Computed values

Within r²SCAN+rVV10, the etch step *LaF + HF(g) → *LaF-F + H (on 1 O) (HF splitting its H-F bond; once the site has reacted with 1 HF) on adsorbate-free hexagonal La$_2$O$_3$(0001) (1.20 nm² surface cell) (remark: charges from the smooth valence density) is found to have a total Bader charge of the gas-derived atoms in the adsorbed product state of -0.13 e.